DFT results

ferroelectric orthorhombic HfO₂, substitutional Ti impurity at the Hf site next to a H interstitial (Ti_Hf–Hᵢ), charge -3, spin 1, about C1 symmetry, nucleus: O with 2 Hf at 1.99 to 2.06 Å and 1 Ti at 2.21 Å, 2.21 Å from the atom with the most spin by DD-PBE0 on HSE06 geometries (remark: the electron may be partly the host's own) → Fermi contact hyperfine coupling a_iso of ¹⁷O 1.47 MHz, ¹⁷O anisotropic HFCC A_aniso (A∥ = A_iso + 2A_aniso) -0.66 MHz, e²qQ/h for ¹⁷O 1.29 MHz, spin density integrated over the atom's Voronoi cell 0.035 electrons